DFT results

| compound | space group | functional | remark | energy per atom referenced to the R3m structure [meV/atom] |
|---|---|---|---|---|
| SiC | P63/mmc | revPBE | doubtful: it includes the strain energy of another functional's geometry | 799.7 |
| SiSn | Pm-3m | GFN1-xTB (tight binding) | - | -108.3 |
| Cd<sub>2</sub>SeTe | P-4m2 | DFT (r2SCAN) | doubtful: it includes the strain energy of another functional's geometry | -4.16 |
| 4H-ZnS | P63mc | vdW-DF-cx | - | 0.04 |